DFT results

When a cobalt substitutional on niobium in Nb₆Mg₃O₁₁ (P3̄m1) (1 of 12 replaced) is calculated with PBEsol, the theoretical E_LUMO − E_HOMO is 0.183 eV.
When a lanthanum substitutional on strontium in CoSr₂B₂O₆ (C2/m) (1 of 6 replaced) is calculated with HSE06 (remark: not the ground state), the theoretical E_LUMO − E_HOMO is 1.822 eV, the total spin moment per cell is 8 μ_B and the largest single-site spin moment (m_max) is 2.700 μ_B.
When a neutral arsenic vacancy in CaAsN (P2₁/m) (48-atom supercell) is calculated with HSE06 (remark: doubtful: the moment doesn't fit the electron count, so bands are partly filled on this k-mesh), the theoretical E_LUMO − E_HOMO is 0.000 eV, the total spin moment per cell is 1.25 μ_B and the largest single-site spin moment (m_max) is 0.642 μ_B.
We ran RS-DDH on a bismuth substitutional on tin in lead metastannate (PbSnO₃) (R3̄) (1 of 8 replaced) and found that its theoretical E_LUMO − E_HOMO is 1.842 eV, its total spin moment per cell is 1 μ_B and its largest single-site spin moment (m_max) is 0.169 μ_B.
When CdHg4Zn2Te7 (Imm2) is calculated with PBEsol, the theoretical E_LUMO − E_HOMO is 0.000 eV.
When an arsenic substitutional on oxygen (site 1 of 3) in tantala (Ta₂O₅) (Pmmn) (with 10% arsenic) is calculated with HSE06 (remark: doubtful: the moment doesn't fit the electron count, so bands are partly filled on this k-mesh), the theoretical E_LUMO − E_HOMO is 0.000 eV, the total spin moment per cell is 0.500 μ_B and the largest single-site spin moment (m_max) is 0.240 μ_B.
We ran PBEsol on a germanium substitutional on gallium (site 2 of 2) in Ga₃B₄P₇ (I4̄m2) (with 6.67% germanium) and found that its theoretical E_LUMO − E_HOMO is 0.000 eV.
When Hf₂Cu₂Sc₂AsS₇ (P2₁/m) (middle pair) is calculated with MS0, the theoretical E_LUMO − E_HOMO is 0.000 eV.
We ran r2SCAN+rVV10 on Ni₅U (F4̄3m) and found that its theoretical E_LUMO − E_HOMO is 0.000 eV.
We ran LDA on a neutral antimony vacancy (site 3 of 7) in Ga₆InSb₇ (P1) (28-atom supercell) and found that its theoretical E_LUMO − E_HOMO is 0.000 eV.
When a neutral La-on-Ba antisite in Ba2LaRuO6 (R-3) (30-atom cell) is calculated with HSE12s (remark: not the ground state), the theoretical E_LUMO − E_HOMO is 0.455 eV, the total spin moment per cell is 8 μ_B and the largest single-site spin moment (m_max) is 1.993 μ_B.
We ran LDA on a neutral Sn vacancy in V2FeNiSn2 (I-42d) (24-atom cell) and found that its theoretical E_LUMO − E_HOMO is 0.000 eV.
When a germanium substitutional on arsenic (site 2 of 2) in In₆PAs₂Sb₃ (P3m1) (1 of 6 replaced) is calculated with HSE06, the theoretical E_LUMO − E_HOMO is 0.000 eV.
When an iron substitutional on silicon (site 1 of 2) in keatite (silica) (1 of 12 replaced) is calculated with DD-r2SCANH, the theoretical E_LUMO − E_HOMO is 4.106 eV, the total spin moment per cell is 4 μ_B and the largest single-site spin moment (m_max) is 3.704 μ_B.
We ran LDA on a vanadium substitutional on gallium in 2H β-gallium selenide (1 of 16 replaced) and found that its theoretical E_LUMO − E_HOMO is 0.190 eV.
We ran LDA on In₃Sc₂YTe₆ (C2/m) and found that its theoretical E_LUMO − E_HOMO is 0.000 eV.
We ran LDA on a gold substitutional on mercury (site 1 of 2) in Hg₂GeSiAs₄ (I4̄) (1 of 8 replaced) and found that its theoretical E_LUMO − E_HOMO is 0.000 eV.
When a neutral selenium vacancy (6-fold site) in Sb₆Se₄Te₅ (P1̄) (30-atom supercell) is calculated with r2SCAN+rVV10+SOC, the theoretical E_LUMO − E_HOMO is 0.193 eV.
When a neutral arsenic vacancy (site 3 of 4) in AlIn₂As₂Sb (P1) (24-atom supercell) is calculated with r2SCAN, the theoretical E_LUMO − E_HOMO is 0.000 eV.
When neutral antisite indium on the phosphorus sublattice (site 1 of 4) in Al₃InP₄ (R3m) (32-atom supercell) is calculated with r2SCAN, the theoretical E_LUMO − E_HOMO is 0.000 eV.
When Se substituting for O in rutile SnO2 (P42/mnm) (12.5% Se) is calculated with LDA, the theoretical E_LUMO − E_HOMO is 0.019 eV.
We ran HSE12 on N substituting for O (site 1 of 4) in HfVO4 (C2/m) (1 in 24) and found that its theoretical E_LUMO − E_HOMO is 3.803 eV, its total spin moment per cell is 5 μ_B and its largest single-site spin moment (m_max) is 0.797 μ_B.
When a nickel substitutional on zinc in chalcopyrite zinc silicon arsenide (I4̄2d) (1 of 8 replaced) is calculated with HSE06, the theoretical E_LUMO − E_HOMO is 0.000 eV, the total spin moment per cell is 2 μ_B and the largest single-site spin moment (m_max) is 1.117 μ_B.
We ran HSE06 on neutral interstitial hydrogen in In₅NAs₄ (I4̄) (30-atom supercell) and found that its theoretical E_LUMO − E_HOMO is 0.000 eV.
When a tellurium substitutional on arsenic in Ga₅In₂As₂Sb₅ (Imm2) (1 of 4 replaced) is calculated with optB86b-vdW, the theoretical E_LUMO − E_HOMO is 0.000 eV.
We ran PBEsol on a neutral niobium vacancy in Nb₂SnBaO₈ (P1̄) (36-atom supercell) and found that its theoretical E_LUMO − E_HOMO is 0.462 eV.
We ran LDA on N substituting for C in Y3AlC (Pm-3m) (1 in 8) and found that its theoretical E_LUMO − E_HOMO is 0.000 eV.
When a tellurium substitutional on arsenic in Cu₂CaSrAs₂ (P3̄m1) (1 of 8 replaced) is calculated with r2SCAN, the theoretical E_LUMO − E_HOMO is 0.000 eV.
When beta-MoSi2 (P6222) is calculated with LDA, the theoretical E_LUMO − E_HOMO is 0.019 eV.
We ran HISS on a phosphorus substitutional on oxygen (site 5 of 5) in orthorhombic PZO (1 of 24 replaced) and found that its theoretical E_LUMO − E_HOMO is 1.288 eV, its total spin moment per cell is 1 μ_B and its largest single-site spin moment (m_max) is 0.503 μ_B.
When In₃CoY₈ (P6₃mc) is calculated with HSE06, the theoretical E_LUMO − E_HOMO is 0.000 eV.
When a scandium substitutional on strontium in MoSr₃O₆ (R3̄) (1 of 12 replaced) is calculated with DD-RSH-CAM, the theoretical E_LUMO − E_HOMO is 3.375 eV, the total spin moment per cell is 1 μ_B and the largest single-site spin moment (m_max) is 0.602 μ_B.